Simulation summary

Task: estimate the r2SCAN+rVV10 with HSE06 band edges result for a tetragonal AlInAs2 (112) [zincblende (110)]/tetragonal silver indium selenide (110) junction, fit 2 (remark: not checked against measurements).
Answer: valence offset (film less substrate) 0.33 eV and conduction offset (film less substrate) 0.85 eV

Task: estimate the r2SCAN+rVV10 result for Ir(111) on BaWO4(001) (scheelite structure).
Answer: spacing 2.15 Å

Task: estimate the r2SCAN with HSE06 band edges result for a gadolinium contact on aluminum nitride (000-1) (remark: this method failed its lab check; 4f levels left out).
Answer: electron barrier 2.03 eV and hole barrier 3.58 eV

Task: estimate the DFT (r2SCAN) result for a trivanadium silicide contact on silicon (001), with segregated Ca.
Answer: interface energy 0.87 J/m²

Task: estimate the r2SCAN+rVV10 result for cubic iron (110) on a rhombohedral rhodium trifluoride (10-14) substrate.
Answer: shortest distance across 1.95 Å and interface dipole -2.48 eV

Q: What does HSE06 with spin–orbit coupling give for GaSb/In0.4375Ga0.5625As on InAs0.4375P0.5625(001)?
A: The electron barrier from the first layer into the second is -0.884 eV, the hole barrier from the first layer into the second is 0.631 eV, the computed first layer's gap is 0.694 eV and the computed second layer's gap is 0.441 eV.

Q: What does r2SCAN+rVV10 give for B2 TiTc (111) on a trigonal BaMg2As2 (0001) substrate (remark: this method failed a lab check: work of separation)?
A: The work of separation is 2.93 J/m².

Q: What does DFT (r2SCAN) give for amorphous Al0.6Hf0.4O1.24N0.31 on SiGe3 (remark: a learned potential made the glass; this method failed its lab check)?
A: The insulator density is 5.978 g/cm³ and the insulator's optical permittivity is 3.709.

Q: What does DFT (r2SCAN) give for crystalline AlMo on amorphous Al2O3 (remark: a learned potential made the glass)?
A: The work function of the parted electrode is 4.447 eV and the unrelaxed work of separation is 1.909 J/m².

Q: What does dielectric-dependent PBE0 give for amorphous Nb0.8Y0.2O2.3 on gallium nitride (remark: a learned potential made the glass)?
A: The computed insulator gap is 5.303 eV.

Task: estimate the r2SCAN+rVV10 with HSE06 band edges result for an orthorhombic barium cerate (010)/cubic lead selenide (100) junction.
Answer: valence offset (film less substrate) -2.17 eV

Task: estimate the r2SCAN+rVV10 with HSE06 band edges result for silver (111) on a magnesium tungstate (010) (wolframite structure) substrate.
Answer: electron barrier 1.05 eV

Q: What does r2SCAN+rVV10 give for Fm-3m VN(100) on P21/m Zn3Mo2O9(001)?
A: The shortest distance across is 2.03 Å.

Q: What does r2SCAN+rVV10 give for cubic lanthanum antimonide (100) on an orthorhombic bismuth vanadate (010) substrate (remark: this method failed a lab check: work of separation)?
A: The work of separation is 0.77 J/m².

Task: estimate the r2SCAN+rVV10 with HSE06 band edges result for a hexagonal Ti2AlC (0001)/orthorhombic disilicon dinitride oxide (110) Schottky contact (remark: this method failed a lab check: a barrier's change between two metals on one substrate).
Answer: electron barrier 2.81 eV and hole barrier 3.84 eV

Task: estimate the r2SCAN+rVV10 with HSE06 band edges result for monolayer h-BN on RuAl(110).
Answer: electron barrier 2.991 eV and hole barrier 2.63 eV